CaPtMnSi2 (No. 119) / DFT-PBEsol / energy of formation: -0.72 eV per atom
Ti3VC2Sb2 (No. 156) / DFT-r2SCAN / resistivity from phonons at 300 K (in the basal plane): 17.76 μΩ cm / resistivity from phonons at 300 K (along c): 52.94 μΩ cm / electron-phonon coupling constant λ: 0.363 / electrons' mean free path at 300 K: 6.354 nm
CuAg (No. 227) / DFT (LDA) / energy of formation: 0.15 eV per atom
A15 Nb3Te / DFT-PBEsol / resistivity at 300 K: 31.5 μΩ cm
Zr4PdPt3Ge4 (No. 215) / PBEsol+DMFT / largest lasting moment of a d shell in the paramagnet: 0.019 μB / largest instantaneous moment of a d shell: 0.843 μB
MgZrNi2 (No. 225) / DFT-r2SCAN / resistivity at 300 K: 17.8 μΩ cm
CaWSe4 (No. 88) / PET-MAD-S 1.6 (machine-learned potential) / shear modulus (Hill average): 14.13 GPa / Young's modulus (Hill average): 37.75 GPa / elastic constant C11: 66.40 GPa / elastic constant C12: 29.22 GPa / elastic constant C13: 27.88 GPa / elastic constant C33: 47.01 GPa
Na2Li2ZrO4 (C2/m) / MACE-MPA-0 (machine-learned potential) (remark: without LO-TO splitting) / top optical phonon: 574 cm⁻¹
MgCN2 (No. 166) / evGW@r2SCAN (remark: doubtful: the step to a band edge, which was taken from another method's bands, may not hold here) / computed band gap: 6.61 eV
BaO (P63/mmc) / PET-OMAD-S+D3(BJ) (machine-learned potential) / volume: 23.8 Å³ per atom
K3VO4 (No. 121), (001) plane strained biaxially by -2% / DFT-r2SCAN / static permittivity: 5.4
CaBi2S3O (No. 8) / DFT-HSE06 / computed band gap: 1.75 eV